Simulation summary

We ran r²SCAN-D4//ωB97X-D3(BJ) on the AlOCl + Cl channel of gas-phase AlOCl2 dissociation (remark: not checked against measurements) and found that its bond dissociation energy at 0 K is 3.37 eV. When S substituting for Si (SSi) in 4H-silicon carbide (4H polytype, charge +2, on the Si site with 4 C at 1.88 to 1.89 Å, atom: C with 1 S at 1.80 Å and 3 Si at 1.95 to 1.96 Å, 1.8 Å from the defect) is calculated with r²SCAN, the Bader charge of C (ground state) is -1.87 e and the change in the Bader charge of C (from the perfect crystal) is 0.86 e. When trigonal SiO2 (silica) in P3_121 (α-quartz, uniaxial compression along [2-1-10], all other stress components relaxed) is calculated with HSE06 on r²SCAN geometries (remark: on a coarse k-mesh that may miss the band edges), the band gap (at r2SCAN's highest stress) is 7.84 eV. We ran r²SCAN+rVV10 on a single Ru adatom on the Cu(100) surface whose outermost layer is one-quarter Pt (remark: the added element's arrangement is assumed) and found that its distance to the nearest Cu atom (at the easiest hop's saddle) is 2.38 Å, its height above the clean surface's outermost atom (at the easiest hop's saddle) is 1.94 Å, its Bader charge (at the easiest hop's saddle) is 0.24 e and its magnitude of its Hirshfeld spin moment (at the easiest hop's saddle) is 2.79 μB. When AlMe3 adsorbed on bare Ge(100), with buckled dimers (p(2×2)) (0.78 intact molecules per nm²) is calculated with r²SCAN+rVV10 (remark: at best metastable, as a reacted form is lower in r2SCAN+rVV10), the net Bader charge on the adsorbate is 0.28 e and the vacuum level shift on adsorption is -0.38 eV. We ran r²SCAN+rVV10 on the reaction Ru(EtCp)(dmpd) → C14H19Ru* + H* (by C-H scission, on the surface's metal atoms; Ru(EtCp)(dmpd) = (2,4-dimethylpentadienyl)(ethylcyclopentadienyl)ruthenium) on bare TiN(100) (1.16 nm² cell) (remark: this method missed its lab check on barriers; its electronic state is in doubt) and found that its activation barrier (from the adsorbed state) is 1.66 eV and its transition-state energy (relative to the separated reactants) is 0.48 eV. We ran RPBE//rev-vdW-DF2 on the reaction CH2C(CH2)CO* → CH2CCH2* + CO* on Ru(10-11) (remark: not checked against measurements) and found that its reaction energy (each species adsorbed separately) is -0.79 eV. We ran scalar-relativistic PBE0 on the molybdenum–bismuth neutral-atom pair in isolation (energy: CM frame, scattering: classical, potential: repulsive part, state: lowest found) (remark: not checked against measurements) and found that its momentum-transfer cross section (at 100 eV) is 5.91 Å², its momentum-transfer cross section (at 300 eV) is 3.74 Å², its momentum-transfer cross section (at 1000 eV) is 2.12 Å² and its momentum-transfer cross section (at 3000 eV) is 1.18 Å².